Calculated properties

Si–Ge bond cleavage in SiH(OH)₂-GeH₃ (SiGe cluster model) by OH⁻ and N(CH₃)₄⁺ in aqueous solution (associative mechanism, 3 additional explicit waters, preformed etchant complex at 1 mol/L) was studied in LC-ωPBE-D3(BJ)/SMD//B3LYP-D4 (remark: this method missed its lab check; in ωB97M-V/SMD it lies below a neighboring minimum, so is no barrier from that side), where its G_rel(TS2) at 25 °C (Si–Ge bond rupture, isolated reactants = 0) equals 11.6 kJ/mol. Within DLPNO-CCSD(T)/CBS//B3LYP-D4 plus ωB97M-V/SMD solvation, the aqueous oxidation of the Si-Si bond of SiH3-SiH3 (a cluster model of silicon) by H2O2 with HCl (stepwise oxidation mechanism, with 3 additional explicit waters, etchant as a preformed complex at 1 M) (remark: this method missed its lab check; in ωB97M-V/SMD it lies below a neighboring minimum, so is no barrier from that side) is found to have a Gibbs energy at 25 °C of the 2nd TS (forming bond Si–O, breaking bonds Si–Si and O–O) minus that of the separated reactants of 137.3 kJ/mol.